First-principles data

Sr2Ag2USe5 [C2/m]; r2SCAN+rVV10; b-axis electron effective mass: 2.4 m_e
InK2Rb3I6 [C2/m, No. 12]; r2SCAN+rVV10; b-axis electron effective mass: 0.31 m_e; effective mass of electrons at an angle of 3° to the crystallographic c axis: 0.84 m_e; conduction-band effective mass 3° off the bc-plane normal: 15 m_e
Bi6GeTe10 [R-3m, No. 166]; r2SCAN+rVV10; in-plane electron effective mass m*ab: 0.24 m_e; c-axis electron effective mass: 1.6 m_e
MnBa2Si2O7 [C2/c, No. 15]; r2SCAN+U; b-axis electron effective mass: 0.44 m_e; effective mass of electrons at an angle of 13° to the crystallographic c axis: 0.47 m_e; conduction-band effective mass 13° off the bc-plane normal: 0.49 m_e
IrAsP [P21/c, No. 14]; DFT (r2SCAN); conduction-band effective mass along the bc-plane normal: 0.83 m_e; c-axis electron effective mass: 1.4 m_e; b-axis electron effective mass: 1.4 m_e
ZnCr3O13P3 [P21/m, No. 11]; r2SCAN+U; electron effective mass along a: 2.0 m_e; b-axis electron effective mass: 16 m_e
CrLiP2S6 [C2/c, No. 15]; r2SCAN+rVV10; electron effective mass along a direction 5° from [10−1]: 2.9 m_e; b-axis electron effective mass: 6.6 m_e; conduction-band effective mass 24° off the bc-plane normal: 9.7 m_e
ScLi5Cl8 [Cmmm, No. 65]; DFT (r2SCAN); b-axis electron effective mass: 4.1 m_e; electron effective mass along a: 6.7 m_e